Simulation summary

| Formula | Symmetry | Case | Method | Remark | Result |
|---|---|---|---|---|---|
| TiSi2 | Cmcm | free-standing 1.78 nm thick (001) film, 10 atomic layers | PBEsol on rescaled r2SCAN geometries | - | Fermi-level DOS per atom 0.217 states/(eV atom) |
| HfN | Fm-3m, No. 225 | unsupported (100) film with a thickness of 0.68 nm, made, thickness of 3 atomic planes | RPBE on rescaled r2SCAN geometries | - | Fermi-level DOS per atom 0.368 states/(eV atom) |
| amorphous Ru48Si12O40 | - | melt-quenched | LDA on PBEsol geometries | its elements have begun to separate, so it may depend on the cell's size; not fully relaxed; a learned potential made the glass | g(E_F) 0.57 states/(eV atom) |
| TaSi2 | P6222, No. 180 | freestanding 0.87-nm-diameter nanowire oriented along the [0001] direction, 27-atom Ta9Si18 repeat unit | PBEsol on rescaled r2SCAN geometries | partly reconstructed from the ideal cut | Fermi-level DOS per atom 0.521 states/(eV atom) |
| amorphous Mo48Si12O40 | - | melt-quenched | r2SCAN on PBEsol geometries | its elements have begun to separate, so it may depend on the cell's size; a learned potential made the glass | g(E_F) 0.35 states/(eV atom) |
| OsAl | Pm-3m | free-standing 0.96 nm diameter [100] nanowire, 16 atoms per repeat, as Al8Os8 | PBEsol + non-self-consistent spin-orbit coupling on rescaled r2SCAN geometries | partly reconstructed from the ideal cut | Fermi-level DOS per atom 0.882 states/(eV atom) |
| amorphous phase of Ir72Ta18N10 | - | quenched from the melt | r2SCAN on PBEsol geometries | a learned potential made the glass | g(E_F) 0.72 states/(eV atom) |
| Cu | Fm-3m, No. 225 | unsupported (110) film with a thickness of 1.14 nm, made, 9 atomic layers thick, top surface covered by an ordered chlorine overlayer at 5.5 atoms nm⁻² | PBEsol on rescaled r2SCAN geometries | - | density of states at the Fermi energy per conductor atom 0.338 states/(eV atom) |
| Ta2N | P-3m1, No. 164 | unsupported (10-10) film with a thickness of 1.78 nm, made, 20 atomic planes thick, tantalum outermost on each side, initially 0.89 Å from the tantalum plane beneath | PBEsol + non-self-consistent spin-orbit coupling on rescaled r2SCAN geometries | functionals differ widely on its moments | Fermi-level DOS per atom 0.569 states/(eV atom) |
| amorphous phase of Ni48Al12O40 | - | melt-and-quench model, FM starting guess for the moments | r2SCAN on PBEsol geometries | its elements have begun to separate, so it may depend on the cell's size; this functional tends to overestimate metals' moments; a learned potential made the glass | g(E_F) 0.36 states/(eV atom) |
| amorphous Ru48Al12O40 | - | melt-quenched | LDA on PBEsol geometries | its elements have begun to separate, so it may depend on the cell's size; a learned potential made the glass | g(E_F) 0.59 states/(eV atom) |
| Ir | Fm-3m, No. 225 | unsupported (100) film with a thickness of 5.01 nm, made, thickness of 26 atomic planes | PBEsol on rescaled r2SCAN geometries | - | Fermi-level DOS per atom 0.951 states/(eV atom) |
| amorphous phase of Ir45Ta30N25 | - | quenched from the melt | r2SCAN on PBEsol geometries | a learned potential made the glass | g(E_F) 0.45 states/(eV atom) |
| W | Im-3m, No. 229 | random substitution of tungsten by titanium, c = 12.0/100 per lattice site | LDA on PBEsol geometries | - | Fermi-level DOS per atom 0.40 states/(eV atom) |
| amorphous phase of Mo72Si18N10 | - | quenched from the melt | r2SCAN on PBEsol geometries | a learned potential made the glass | g(E_F) 0.63 states/(eV atom) |
| Re | P63/mmc, No. 194 | freestanding 1.05-nm-diameter nanowire oriented along the [10-10] direction, 28 atoms in one repeat length | PBEsol + non-self-consistent spin-orbit coupling on rescaled r2SCAN geometries | functionals differ widely on its moments | Fermi-level DOS per atom 1.02 states/(eV atom) |
| Ru | P63/mmc, No. 194 | random substitution of ruthenium by niobium, c = 6.2/100 per lattice site | LDA on PBEsol geometries | - | Fermi-level DOS per atom 0.80 states/(eV atom) |
| Al | Fm-3m, No. 225 | random substitution of aluminum by rhodium, c = 2.9/100 per lattice site | PBEsol | - | Fermi-level DOS per atom 0.39 states/(eV atom) |
| TaC | Fm-3m | free-standing 1.27 nm diameter [110] nanowire, 36 atoms per repeat, as Ta18C18 | RPBE on rescaled r2SCAN geometries | functionals differ widely on its moments; its moments gain little, and may vanish with more k-points; another spin state competes | Fermi-level DOS per atom 0.406 states/(eV atom) |
| AlNi | Pm-3m, No. 221 | random substitution of aluminum by phosphorus, 11.8 defects per 100 lattice sites, i.e. 24% of the Al sublattice | LDA on PBEsol geometries | many defects may have changed form on relaxing; not fully relaxed | Fermi-level DOS per atom 0.33 states/(eV atom) |
| amorphous Ru36W54N10 | - | melt-quenched | r2SCAN on PBEsol geometries | a learned potential made the glass | g(E_F) 0.68 states/(eV atom) |
| amorphous phase of Ti45Si30O25 | - | quenched from the melt | r2SCAN on PBEsol geometries | a learned potential made the glass | g(E_F) 0.53 states/(eV atom) |
| Al3Cu2 | P-3m1, No. 164 | freestanding 0.74-nm-diameter nanowire oriented along the [10-10] direction, 21-atom Al13Cu8 repeat unit | r2SCAN | partly reconstructed from the ideal cut | Fermi-level DOS per atom 0.360 states/(eV atom) |
| RuSi | Pm-3m, No. 221 | freestanding 0.87-nm-diameter nanowire oriented along the [111] direction, 24-atom Ru12Si12 repeat unit | PBEsol + non-self-consistent spin-orbit coupling on rescaled r2SCAN geometries | - | Fermi-level DOS per atom 0.743 states/(eV atom) |